Q: What does PBEsol on HSE06 geometries give for an O dopant on a C site in 3C-SiC (space group F-43m) (3C polytype, charge +1, spin 1/2, about Td symmetry, nucleus: C with 4 Si at 1.88 to 1.89 Å, 3.5 Å from the atom with the most spin, mean of 12 alike) (remark: the cell is far too small for this state)?
A: The isotropic ¹³C hyperfine coupling constant is 1.68 MHz, the dipolar ¹³C hyperfine coupling constant T (A∥ = a_iso + 2T) is -0.02 MHz and the N↑ − N↓ in the atom's Voronoi cell is 0.002 electrons.